| Formula | Space group | System | Theory | Remark | Result |
|---|---|---|---|---|---|
| tetragonal YVAl6 | I4mm, #107 | (100) surface plane, 10.0 Å film | DFT (PBEsol) | - | mean nearest-neighbour distance 2.706 angstrom; geometric slab thickness excluding atomic radii 8.543 angstrom; minimum interatomic distance 2.530 angstrom |
| rhombohedral In2PSb | R3m, #160 | (11-20) surface plane, 8.8 Å film | DFT (PBEsol) | - | mean nearest-neighbour distance 2.605 angstrom; geometric slab thickness excluding atomic radii 7.694 angstrom; minimum interatomic distance 2.526 angstrom |
| WN | P63mc | (10-10) surface, 7.5 Å film | DFT-LDA | doubtful | mean nearest-neighbour distance 1.947 angstrom; minimum interatomic distance 1.892 angstrom |
| monoclinic ZrTiO4 | P2_1/m, #11 | (010) surface plane, 5.4 Å film | DFT (PBEsol) | - | mean nearest-neighbour distance 1.865 angstrom; geometric slab thickness excluding atomic radii 4.958 angstrom; minimum interatomic distance 1.793 angstrom |
| tetragonal CoCdAs | P4/nmm, #129 | (100) surface plane, 4.0 Å film | DFT (PBEsol) | - | mean nearest-neighbour distance 2.408 angstrom; geometric slab thickness excluding atomic radii 2.616 angstrom; minimum interatomic distance 2.313 angstrom |
| CrTe | - | (10-10) film, about 10 Å thick, with S for the outermost Te | DFT (PBEsol) | - | mean nearest-neighbour distance 2.670 angstrom; vertical height h between the lowest and highest atoms 8.492 angstrom; dNN between a substituted site and the rest of the film 2.566 angstrom |
| Pb3CdTe4 | C2/m | (100) surface, 21.9 Å film | DFT (PBEsol) | - | mean nearest-neighbour distance 3.045 angstrom; geometric slab thickness excluding atomic radii 20.97 angstrom; minimum interatomic distance 2.942 angstrom |
| Co | Fd-3m | (111) surface, 5.6 Å film | DFT (PBE) | - | mean nearest-neighbour distance 2.351 angstrom; geometric slab thickness excluding atomic radii 3.691 angstrom; minimum interatomic distance 2.257 angstrom |
| RhCo2 | P-3m1 | (10-10) surface, 11.3 Å film | DFT (PBE) | - | mean nearest-neighbour distance 2.457 angstrom; geometric slab thickness excluding atomic radii 9.962 angstrom; minimum interatomic distance 2.358 angstrom |
| SrPdCdGa2 | P4/nmm | (100) surface, 6.6 Å film | DFT (PBEsol) | - | mean nearest-neighbour distance 2.689 angstrom; geometric slab thickness excluding atomic radii 4.434 angstrom; minimum interatomic distance 2.465 angstrom |
| hexagonal HfN | P6_3/mmc, #194 | (10-10) surface plane, 10.8 Å film | DFT (PBEsol) | - | mean nearest-neighbour distance 2.207 angstrom; geometric slab thickness excluding atomic radii 9.484 angstrom; minimum interatomic distance 2.162 angstrom |
| Hf2TiC2O | I4/mmm | (110) surface, 4.5 Å film | DFT (PBEsol) | - | mean nearest-neighbour distance 2.145 angstrom; geometric slab thickness excluding atomic radii 2.308 angstrom; minimum interatomic distance 2.062 angstrom |